monoclinic Ca2GaAl2 in C2/m, #12 by DFT-r2SCAN → electric field gradient V_zz at Ga 2.65 ×10²¹ V/m², (V_xx − V_yy)/V_zz at the Ga site 0.33, modulus of the gallium nuclear quadrupole coupling e²Qq/h 10.9 MHz, highest Ga NQR frequency 5.57 MHz
tetragonal ZrFeP in P4/nmm, #129 by DFT-r2SCAN → logarithmic volume derivative of the magnetic moment 0.91, B 165 GPa
rhombohedral CrGeS3 in R-3, #148 by DFT-HSE06 → calculated direct gap E_g^dir 2.51 eV
hexagonal TaIrGa in P-6m2, #187 by DFT-r2SCAN → ρλ figure of merit along the worst transport axis 16.5 ×10⁻¹⁶ Ω m²
monoclinic CaAg2(SeO3)2 in C2/m, #12 by r2SCAN shifted to the HSE06 gap → principal index of refraction at λ = 589 nm with vibration direction 27° from c 1.95, refractive index along the b axis at 589 nm 2.06, index of refraction at 54° to the a-axis for a wavelength of 589 nm 2.17
tetragonal RbLi2NbS4 in I-42m, #121 by DFT-r2SCAN → r2SCAN gap without SOC 2.44 eV
AgScS2 in R-3m by DFT-r2SCAN → electron occupation of the 4d subshell per silver atom 9.8, occupied Ag 4d band centre relative to the VBM -3.36 eV, electron occupation of the 3d subshell per scandium atom 1.6, electron occupation of the 3p subshell per sulfur atom 4.9, occupied S 3p band centre relative to the VBM -2.47 eV
tetragonal Tl2MoOF5 in I4mm, #107 by r2SCAN+U+rVV10 → volume magnetization μ_0M 0.075 T
orthorhombic SrAgSn2 in Cmcm, #63 by DFT-r2SCAN → reflectivity (450 nm) 53 %, reflectivity (550 nm) 52 %, reflectivity (633 nm) 50 %, reflectivity (650 nm) 50 %
tetragonal Y2ScCu3 in P4/mmm, #123 by DFT-r2SCAN → Y-4d N(E_F) per eV per Y atom 0.74, Sc-3d N(E_F) per eV per Sc atom 0.77, Cu-3d N(E_F) per eV per Cu atom 0.097
monoclinic Na3PbF7 in Cm, #8 by DFT-r2SCAN → hole effective mass at 4 degrees from the direction perpendicular to the ab plane 2.3 mₑ, effective mass of holes in the b direction 6.8 mₑ, effective mass of holes at 4° to the a-axis 16 mₑ
VCuZn2 in P4/mmm by DFT-r2SCAN → average interband ε₂ between 800 and 2500 nm 20
Cr3Ni12Cu in P4/mmm by DFT-r2SCAN → plasma frequency 3.31 eV, Fermi velocity v_F (rms) 2.15 ×10⁵ m/s, bulk resistivity × electron mean free path 12.0 ×10⁻¹⁶ Ω m², min. plasma freq. 1.78 eV, maximum plasma energy ħω_p 3.85 eV, electrical resistivity times electron mean free path (ρ·λ) for transport along the best axis 9.28 ×10⁻¹⁶ Ω m²
ZrFeCoP2 in I-4m2 by DFT-r2SCAN → volume per atom 12.8 Å³ per atom
tetragonal La2Pd3InSn4 in P-4m2, #115 by DFT-r2SCAN → bare conduction-electron plasma energy E_p 4.09 eV, lowest unscreened intraband plasma energy over electric-field directions 2.71 eV, lowest bulk plasmon energy 12.64 eV, α_s (opaque sample) 45 %, T_lum (film thickness 10 nm) 26 %, width of the hyperbolic frequency range 0.00 eV
Sr11Sb10 in I4/mmm by r2SCAN+rVV10 → net spin moment 0.04 μB/atom